Formula; Symmetry; Case; Method; Result
YNi4Pt8; I4/mmm; -; r2SCAN; volume 14.9 Å³/atom
Ca6N2Se3; R-3c; -; r2SCAN; "field gradient Vzz (Ca) 4.60 ×10²¹ V/m²; field gradient's asymmetry (Ca) 0.58; quadrupole coupling size (Ca) 4.54 MHz; highest NQR line (Ca) 0.939 MHz; field gradient Vzz (Se) -2.58 ×10²¹ V/m²; field gradient's asymmetry (Se) 0.64"
D023 TlPd3; -; -; r2SCAN; "interband ε2 (0.5 eV) 57; interband ε2 (0.75 eV) 74; interband ε2 (1 eV) 79; interband ε2 (1.25 eV) 47; interband ε2 (1.5 eV) 41; interband ε2 (2 eV) 20"
Mg9LaCa2; R-3m; -; r2SCAN; bulk modulus 35 GPa
La2PtSi3; P6/mmm; -; r2SCAN; "states at Fermi level with spin-orbit coupling 0.49 per eV per atom; cohesive energy with spin-orbit coupling 5.56 eV/atom"
Ru3Mn5; Pmmm; 99Ru Mössbauer spectroscopy; r2SCAN; mean isomer shift against Ru metal -0.14 mm/s
MnCa2SrCl8; P2/m; -; r²SCAN+U+rVV10; energy of formation -2.45 eV/atom
TiNiPtAl; F-43m; -; r2SCAN; "plasma frequency 4.01 eV; rms Fermi velocity 3.30 ×10⁵ m/s; resistivity times mean free path 10.4 ×10⁻¹⁶ Ω m²"